We ran rev-vdW-DF2 on MoOBr₂ on the Mo/Si-terminated (110) surface of tetragonal MoSi₂ and found that its r(Mo–O) within the adsorbate is 2.05 Å.
We ran rev-vdW-DF2 on Mo(110) with adsorbed MoO(C₂H₄)Cl₃ (remark: some starts fell apart, so it may be short-lived) and found that its r(Mo–O) within the adsorbate is 2.17 Å.